fluorinated monoclinic HfO2(001), with 7.6 bridging F per nm², etch step *HfF2 + HCl(g) → *HfF2-Cl + H (on 1 O) (HCl splitting its H-Cl bond), 1.06 nm² cell
functional: r2SCAN+rVV10
remark: the surface is metastable, as it has a lower form
length of the new Hf-Cl bond in the product: 2.43 Å